{"formula": "Al₄ZnAs₄S", "sg": "R3m", "case": "-1.2% biaxial strain in the (0001) plane", "xc": "MS2", "calculated smallest direct gap [eV]": 1.881}
{"formula": "ScMg₂N", "sg": "R3̄m", "xc": "r2SCAN", "elastic modulus C44 [GPa]": 14.71, "ν_H": 0.321, "polycrystalline longitudinal sound velocity [km/s]": 6.189, "polycrystalline transverse sound velocity [km/s]": 3.180, "elastic-constant Debye temperature T_D [K]": 407.8}
{"formula": "Ti3Co2Cu", "sg": "P4/mmm", "xc": "r2SCAN", "mean density of states in a window of roughly ±0.2 eV centred on E_F [states/eV per atom]": 1.160}
{"formula": "Sn₃MgC₄N₈", "sg": "R3̄m", "xc": "BEEF-vdW", "K_0 [GPa]": 63}
{"formula": "NpLi₃S₄", "sg": "C2/c", "xc": "MACE-MPA-0 (machine-learned potential)", "K_0 [GPa]": 35}
{"formula": "RuCo", "sg": "P3̄m1", "xc": "HSE06", "calculated energy gap [eV]": 0.00}
{"formula": "Al₂InSb₃", "sg": "Imm2", "case": "+2.25% shear strain between [010] and [100]", "xc": "PBEsol", "conduction-band effective mass [m₀]": 0.05}
{"formula": "SnCd₂PbS₄", "sg": "Pmmm", "xc": "SevenNet-l3i5 (machine-learned potential)", "frequency of the lowest Γ-point optical mode (negative values denote imaginary frequencies) [cm^-1]": -64.15}
{"formula": "Ruddlesden-Popper Zr₃Ba₄S₁₀", "sg": "I4/mmm", "xc": "LDA", "calculated energy gap [eV]": 0.31}
{"formula": "SnZnCu₂O₄", "sg": "P1", "xc": "PBEsol", "remark": "doubtful", "hole conductivity effective mass (directional harmonic mean) [m₀]": 2.243}
{"formula": "ordered Mg₀.₇₅Zn₀.₂₅S", "sg": "P4̄3m", "xc": "WC", "calculated energy gap [eV]": 2.79}
{"formula": "Ga₂CoTa", "sg": "Cmcm", "xc": "vdW-DF2", "volume per atom [Å^3/atom]": 15.4}
{"formula": "ZrZnCu₂SSe₃", "sg": "P1", "xc": "PBEsol", "conduction-band effective mass [m₀]": 0.57}
{"formula": "CoCuAuNi2", "sg": "P4mm", "case": "+0.8% biaxial strain in the (001) plane", "xc": "HSE06", "calculated energy gap [eV]": 0.00}
{"formula": "Ge₄Si₇C", "sg": "P3m1", "case": "+1.5% biaxial strain in the (0001) plane, other dimensions held", "xc": "HISS", "strain energy per atom [meV atom⁻¹]": 6.561, "mean in-plane stress (negative in compression) [GPa]": 3.561}
{"formula": "potassium hexachlorocadmate", "sg": "R3̄c", "xc": "GW (G0W0 from r2SCAN)", "calculated smallest direct gap [eV]": 6.970}